r²SCAN run on an O vacancy with added 2 H near the interface of amorphous Al2O3 on β-Ga2O3(-201), 3.1 Å into the amorphous Al2O3 from interface 1 (remark: one site in one model; the passivant doesn't stay bonded at the defect; its depth differs with its charge; the same calculation in HSE06 missed its lab check) finished: (+4/+2) charge transition level above the VBM of β-Ga2O3 = 2.04 eV
HSE run on 4H-SiC, hydrogen in an interstitial position next to an oxygen substitutional on carbon, on the quasi-cubic site of C, net spin 1 μB at charge 0 and 0 μB at charge -1, in a metastable form at charge 0 (remark: one vibration describes it poorly; such values missed their lab check) finished: Huang-Rhys parameter for charge state 0, from the relaxed geometry of charge state -1 = 35, 1D effective phonon energy ħΩ, charge 0, 0/-1 CCD = 40 meV, 1D effective phonon energy ħΩ, charge -1, 0/-1 CCD = 36 meV, emission linewidth at 0 K for hole capture by the -1 charge state = 0.48 eV
r²SCAN run on amorphous InGaO_x (In/Ga = 3/1), In atom (bonded to 6 O; 1.88 Å from the defect) at an O vacancy (charge +2; the missing O was bonded to 3 In and 1 Ga; nearest metals In at 1.9 Å, In at 2.2 Å, Ga at 2.4 Å, In at 2.6 Å and In at 3.3 Å) (remark: such values missed their lab check, which had only other elements; a learned potential made the glass) finished: indium-115 quadrupolar coupling C_Q = 348 MHz, asymmetry ηQ of the quadrupole coupling tensor = 0.88
r²SCAN+rVV10 run on free-standing GeO2 in the rutile structure (P42/mnm, (110) slab, thickness = 4 cation layers), 2×1 cell, with 1 × (3 O replaced by 2 N) on each face per 36 Å² cell (remark: not checked against measurements) finished: average bond distance in metal layer 1 counting inward from the surface (mean of top and bottom) = 1.883 angstrom, average bond distance in metal layer 2 counting inward from the surface (mean of top and bottom) = 1.887 angstrom
r²SCAN with semicore states run on amorphous InGaO_x (In/Ga = 1/5), O atom (bonded to 3 Ga at 1.90 to 2.10 Å), defect-free, quenched sample 5 (remark: such values missed their lab check; a learned potential made the glass) finished: ¹⁷O QCC (C_Q) = -3.34 MHz
harmonic transition-state theory on r²SCAN+rVV10//rev-vdW-DF2 run on bond-breaking step that turns adsorbed CH2NH into adsorbed CH2N plus hydrogen adatom on Al/Ru-terminated RuAl(110) (remark: the same calculation in rev-vdW-DF2 missed its lab check on barriers; the slab's lower magnetic state isn't used) finished: log10 of the forward rate coefficient in s⁻¹ at 200 °C = 6.7, log10 of the forward rate coefficient in s⁻¹ at 300 °C = 7.9, log10 of the forward rate coefficient in s⁻¹ at 400 °C = 8.7, base-10 logarithm of the per-site reverse rate constant in s⁻¹ at 300 °C and unit coverages = 1.5, log10 of the probability of reaction per surface impingement from the gas at 300 °C = 0.0
r²SCAN run on 2H-MoS2 (P63/mmc), Nb on Mo's site next to interstitial H, 2H polytype, at the measured lattice, charge 0 finished: Bader charge on a single S atom at 3.9 Å from the defect centre, the higher of 2 distinct values there = -0.63 e, ⟨q_Bader⟩ over 2 S atoms at 4.0 Å from the defect centre = -0.66 e, ⟨q_Bader⟩ over 2 Mo atoms at 4.3 Å from the defect centre = 1.23 e
TASK run on O-vacancy–2H complex near the interface of an Al2O3 overlayer on Ge(001), 0.4 Å into the amorphous Al2O3 from interface 1, the upper (001) face of Ge against Al2O3 (remark: one site in one model; the passivant doesn't stay bonded at the defect; includes a wider rearrangement of the stack; its rebonding leaves an atom further out short of a bond; the same calculation in HSE06 missed its lab check) finished: +2/0 CTL with respect to the VBM of Ge = 0.02 eV
r²SCAN-D4//rev-vdW-DF2 run on solid Ti(C18H15As)2Cl4 (C18H15As has SMILES c1ccc([As](c2ccccc2)c2ccccc2)cc1), molecular crystal, space group P-1, 1 formula unit per primitive cell, an ordered model of a disordered crystal (remark: the same calculation in rev-vdW-DF2 missed its lab check on differences between like compounds) finished: energy of sublimation in the static-lattice approximation = 234.6 kJ mol⁻¹, ΔH_subl at T = 298 K = 230.7 kJ mol⁻¹, ΔE_disp (D4 part of the static sublimation energy) = 153.1 kJ mol⁻¹
GGA-PBEsol run on isolated Mn adatom on Ru(0001) under 3% biaxial compressive strain (remark: the same calculation in r2SCAN+rVV10 missed its lab check on metal adatoms) finished: Ead, free-atom reference (negative for exothermic adsorption) = -3.862 eV
ωB97M-V/SMD//B3LYP-D4 with no outer waters run on aqueous [Cd(C3H2O4)2(H2O)3]²⁻, octahedral, singlet, ligand bound by 3 carboxyl O; ligand, in any protonation state: malonate finished: highest occupied molecular orbital (HOMO) energy = -9.507 eV, ε_LUMO (orbital may be diffuse) = 0.713 eV, continuum solvation energy = -796.9 kJ mol⁻¹, dipole moment about the center of mass = 17.35 D
LAK on r²SCAN geometries run on amorphous In-Ga oxide (In:Ga = 1:2), O atom (bonded to 2 In and 2 Ga; 3.52 Å from the defect) at an O vacancy holding two H (charge +2; as one H on metal and a hydroxyl; the missing O was bonded to 1 In and 2 Ga; nearest metals Ga at 1.9 Å, In at 2.2 Å, Ga at 2.5 Å, Ga at 2.8 Å and Ga at 3.6 Å) (remark: such values missed their lab check; a learned potential made the glass) finished: ¹⁷O QCC (C_Q) = 1.52 MHz
r²SCAN run on amorphous In-Ga-Zn oxide (In:Ga:Zn = 1:1:2), Zn atom (bonded to 4 O and 1 H; to 3 O without the defect; 1.78 Å from the defect) at an O vacancy with one H 2.1 Å away (charge -1; as H on metal; the missing O was bonded to 2 Ga and 1 Zn; the metals nearest to the vacant site are Ga at 1.4 Å, Ga at 1.4 Å, Zn at 2.1 Å, In at 3.1 Å and Zn at 3.1 Å) (remark: not checked against measurements; a learned potential made the glass; metals trap two of the electrons, and in HSE06 such forms are almost never as stable as charge +1; without the cell's charged background, about 0.2 eV higher per unit of positive charge; with the core hole its sign may differ) finished: initial-state Zn 1s core-level binding energy shift relative to the Zn average in the defect-free film = -0.05 eV, ΔEB(Zn 1s, initial state) with respect to the same site in the defect-free cell = -0.85 eV
HSE06+D3(BJ) run on Mo substituting for Si near the interface of amorphous SiO2 on single-layer MoS2, 3.1 Å into the amorphous SiO2 from interface 2, at a site bonded to 4 O, Fermi level at the VBM of monolayer MoS2, against bcc Mo and Si (remark: one site in one model; includes a wider rearrangement of the stack; the defect moves or rebonds away from this site; not converged with the cell's size; a hybrid's energy for a metal is a doubtful reference; not checked against measurements) finished: E^f (q = -1) = 7.17 eV
harmonic transition-state theory on rev-vdW-DF2 run on AlH(CH3)2Cl* + NiCl* → Al(CH3)2Cl* + NiHCl* on NiAl(100) (Al termination) (remark: this method missed its lab check on barriers; further bonds break past the saddle) finished: base-10 logarithm of the per-site reverse rate constant in s⁻¹ at 300 °C and unit coverages = 4.7
ωB97M-V/SMD//B3LYP-D4 run on the first intermediate in the aqueous cleavage of the Ge-Ge bond of Ge(GeH3)(OH)2-GeH3 (a cluster model of germanium) by HF2⁻, 3 further explicit waters, etchant at 1 mol/L, associative path; at this point: adduct finished: WBI of the Ge–Ge bond to the leaving group = 0.93, partial charge on the central Ge from IAO population analysis = 0.94 e, net atomic charge of the leaving Ge from IAO population analysis = 0.25 e, Wiberg bond index (WBI) for the new Ge-F bond = 0.28